With optB88-vdW, we obtain for a neutral Ni-on-Sc antisite in ScIrNiIn (F-43m) (32-atom cell, from the pure elements) (remark: doubtful: it includes the strain energy of another functional's geometry) a formation energy E_f of 2.3 eV.